Crystal; Space group; System; Functional; Result
monoclinic As3AlN3Sb; Cm, #8; -; r²SCAN; lowest q = 0 optical phonon frequency ν_opt (minus sign if imaginary) -196.9 1/cm
trigonal sodium thorium phosphide (Na2ThP2); P-3m1, #164; -; GGA-PBEsol; "lowest q = 0 optical phonon frequency ν_opt (minus sign if imaginary) 123.7 1/cm; average high-frequency dielectric constant 9.805; polarization-averaged long-wavelength refractive index 3.131"
monoclinic Sr2SiF8; C2/m, #12; +1% uniaxial deformation along [001]; r²SCAN; lowest q = 0 optical phonon frequency ν_opt (minus sign if imaginary) 76.81 1/cm
orthorhombic In3Pd3Pt3Sc2Zr; Imm2, #44; -; GGA-PBEsol; lowest q = 0 optical phonon frequency ν_opt (minus sign if imaginary) 16.41 1/cm
trigonal tin lead silicide (Sn3Pb3Si2); P3m1, #156; biaxial ε_∥ = +1%, (0001) plane; DFT-LDA; lowest q = 0 optical phonon frequency ν_opt (minus sign if imaginary) 22.78 1/cm
tetragonal rubidium gallium fluoride (Rb2GaF5); P4/mmm, #123; at the lattice parameters of K2GaF5; r²SCAN; "lowest q = 0 optical phonon frequency ν_opt (minus sign if imaginary) 74.09 1/cm; average high-frequency dielectric constant 2.019; polarization-averaged long-wavelength refractive index 1.421; birefringence n_∥ − n_⊥ relative to the optic axis 0.029"
trigonal intermetallic IrAg2CuAl4; P3m1, #156; +0.8% uniaxial deformation along [11-20]; GGA-PBEsol; lowest q = 0 optical phonon frequency ν_opt (minus sign if imaginary) 38.74 1/cm
tetragonal tungsten molybdenum boride (W2MoB2); P4/mbm, #127; -; SevenNet-0 (machine-learned potential); lowest q = 0 optical phonon frequency ν_opt (minus sign if imaginary) 76.79 1/cm
rhombohedral SnB2TiO6; R-3, #148; biaxial ε_∥ = +0.8%, (11-20) plane; GGA-PBEsol; "lowest q = 0 optical phonon frequency ν_opt (minus sign if imaginary) -58.29 1/cm; average high-frequency dielectric constant 5.820; polarization-averaged long-wavelength refractive index 2.413"
orthorhombic lanthanum germanide (LaGe5); Immm, #71; -; HSE; lowest q = 0 optical phonon frequency ν_opt (minus sign if imaginary) 79.18 1/cm
Hg2SeTe; R3m; -; GGA-PBEsol; lowest q = 0 optical phonon frequency ν_opt (minus sign if imaginary) 17.68 1/cm
cubic intermetallic Nb6PtAl; Pm-3, #200; -; PET-MAD-S 1.6 (machine-learned potential); lowest q = 0 optical phonon frequency ν_opt (minus sign if imaginary) 85.17 1/cm
tetragonal Rb4SSe; P4/mmm, #123; -; PET-MAD-S 1.6 (machine-learned potential); lowest q = 0 optical phonon frequency ν_opt (minus sign if imaginary) 50.93 1/cm
monoclinic PtS2Cl2; C2/m, #12; +2.4% uniaxial deformation along [010]; r2SCAN+D3(BJ); lowest q = 0 optical phonon frequency ν_opt (minus sign if imaginary) 103.9 1/cm
orthorhombic titanium gallium silicide (TiGaSi); Cmcm, #63; external pressure of 9 GPa; r²SCAN; lowest q = 0 optical phonon frequency ν_opt (minus sign if imaginary) 124.7 1/cm
Pb5S3Te2; C2/m; -; GGA-PBEsol; lowest q = 0 optical phonon frequency ν_opt (minus sign if imaginary) 26.89 1/cm